{"compound": "Si substituting for one Ni atom 1.7 Å beneath the (100) surface of ferromagnetic Ni", "method": "rev-vdW-DF2", "perpendicular height of silicon measured from the outermost atoms of the clean surface [Å]": -1.70, "displacement Δr of Si from its nominal lattice site [Å]": 0.01, "r(Si–nearest Ni) [Å]": 2.41, "partial charge on Si from Bader analysis [e]": 0.55, "shift in the total slab moment [μ_B]": -3.0, "maximum host-atom displacement [Å]": 0.02}